Simulation summary

Compound  Case  Method  Remark  Initial-state O 1s binding-energy shift (relative to its element's mean in the defect-free film) [eV]  Initial-state O 1s binding-energy shift (relative to the same atom without the defect) [eV]
amorphous InGaZnO4 (cooled at 3 K/ps)  O atom (bonded to 1 In and 2 Ga; 3.22 Å from the defect) at an O vacancy (charge 0; the missing O was bonded to 3 In; nearest metals In at 1.9 Å, In at 2.0 Å, In at 2.1 Å, Zn at 2.9 Å and Ga at 3.4 Å)  r²SCAN  not checked against measurements; a learned potential made the glass; with the core hole its sign may differ  0.50  -0.12